Computed values

We ran DFT-r2SCAN on a substitutional Be atom (BeW) in W (wolfram) (space group Pm-3n) (lowest-energy inequivalent site) and found that its net Bader charge of beryllium is 1.01 e, its magnetic moment on the Be atom is 0 μB, its relaxation volume is -6.6 Å^3 and its shortest Be-W interatomic distance is 2.77 Å.